1. La6Si2Te3S [C2/m]: r2SCAN+rVV10 shortest La–Si bond length 2.97 Å, shortest La–S bond length 3.04 Å, shortest La–Te bond length 3.27 Å
2. cubic Br6 Cs2 Ir1 [#225]: r2SCAN+rVV10 shortest Ir–Br bond length 2.49 Å, shortest Cs–Br bond length 3.73 Å
3. Nb5H4 [I4/m]: r²SCAN shortest Nb–H bond length 1.92 Å
4. trigonal Ag1 I6 K1 Te1 [#149]: r2SCAN+rVV10 shortest Te–I bond length 2.96 Å, shortest Ag–I bond length 3.01 Å, shortest K–I bond length 3.44 Å